GGA-PBEsol gives a (101) slab of intermetallic MnAl [I41/amd] (13.2 Å film) a net magnetic moment of 1.37 μB per atom.
HSE06 hybrid DFT gives Ag-site Pt (site 2 of 4) in intermetallic Ag7Cu2 [P-3m1] (1 in 28) (remark: doubtful: it includes the strain energy of another functional's geometry) a substitution energy of -0.47 eV.
HLE17 gives Sr substituting for Mg in MgVO2 [I41/amd] (1 in 8) a theoretical widest gap near the Fermi level of 0.470 eV and a theoretical gap between filled and empty levels of 0.470 eV.
GGA-PBEsol predicts that Sn-site Ga (site 2 of 4) in Sn4GeSi7 [P1] (1 in 12) has a density of states within about 0.4 eV of the Fermi level of 0.082 states/eV per atom.
r2SCAN meta-GGA predicts that Bi-site Ti in yttrium cadmium bismuth oxide (YCd2BiO6) [R3] (1 in 4) has a lattice constant a of 5.648 Å, a lattice constant c of 14.82 Å, a mean distance from the doped site to its 6 nearest neighbours of 2.004 Å and a change in volume per atom of -1.820 %.
r2SCAN meta-GGA predicts that Se-site S (site 1 of 2) in yttrium zinc selenide (Y4ZnSe3) [I4/mmm] (1 in 12) has a density of states within about 0.4 eV of the Fermi level of 0.439 states/eV per atom.
GGA-PBEsol gives a (10-10) slab of magnesium palladium fluoride (MgPdF6) [R-3] (4.3 Å film) a surface energy of 0.72 J/m².
GGA-PBEsol predicts that ScTiTaO6 [P42nm] has a lowest optical phonon at the zone centre (negative if imaginary) of 35.49 cm⁻¹, a mean electronic relative permittivity of 6.179, a long-wavelength refractive index (mean over directions) of 2.486 and a birefringence (extraordinary less ordinary index) of 0.141.